{"compound": "Ba2GaBi3", "space_group": "Pmm2", "method": "r2SCAN+rVV10", "Drude plasma frequency [eV]": 2.93, "RMS Fermi velocity [×10⁵ m/s]": 4.90, "electrical resistivity times electron MFP [×10⁻¹⁶ Ω m²]": 30.1, "lowest free-carrier plasma energy [eV]": 2.79, "largest principal plasma frequency [eV]": 3.04, "ρ0λ along the best axis [×10⁻¹⁶ Ω m²]": 27.6}
{"compound": "La8As3Se4", "space_group": "C2/m", "method": "r2SCAN+rVV10", "interstitial electron count per f.u.": 0.21}
{"compound": "Ni4PdSe8", "space_group": "C2/m", "method": "DFT (r2SCAN)", "real relative permittivity (n² − k²) at 633 nm": -7.5, "imaginary part of the dielectric function at 633 nm": 17}
{"compound": "Mn2TiGa", "space_group": "Fm-3m", "method": "DFT (r2SCAN)", "reflectivity at 450 nm [%]": 43, "reflectivity at 550 nm [%]": 49, "reflectivity at 633 nm [%]": 55, "reflectivity at 650 nm [%]": 55}
{"compound": "cubic intermetallic La12Co6Zn", "space_group": "Im-3, no. 204", "method": "DFT (r2SCAN)", "density [g cm⁻³]": 6.65}
{"compound": "hexagonal lanthanum aluminum silicide (LaAl3Si2)", "space_group": "P6/mmm, no. 191", "method": "DFT (r2SCAN)", "single-crystal elastic constant C11 [GPa]": 140, "single-crystal elastic constant C12 [GPa]": 42.5, "single-crystal elastic constant C13 [GPa]": 65.3, "single-crystal elastic constant C33 [GPa]": 153, "single-crystal elastic constant C44 [GPa]": 44.0}
{"compound": "C6H4BrHgNO2", "space_group": "C2/c", "method": "r2SCAN+rVV10 shifted to the HSE06 gap", "absorption threshold for vertical transitions at α = 1 μm⁻¹ [eV]": 4.29, "calculated absorption onset relative to the band gap [eV]": 0.23, "absorption threshold for vertical transitions at α = 10 μm⁻¹ [eV]": 4.77, "direct optical absorption coefficient α at λ = 589 nm [per μm]": 0.00, "ideal solar cell efficiency η (thickness L = 0.5 μm, direct absorption) [%]": 0.0}
{"compound": "Sc2AsTe", "space_group": "R3m", "method": "DFT (r2SCAN)", "unscreened Drude plasma energy [eV]": 2.88, "minimum Drude plasma frequency over polarization directions [eV]": 1.37, "lowest-energy plasmon [eV]": 0.81, "interband transition threshold [eV]": 0.83, "optical transparency window width ΔE above the plasmon [eV]": 0.02, "total solar absorptance of an opaque surface [%]": 60}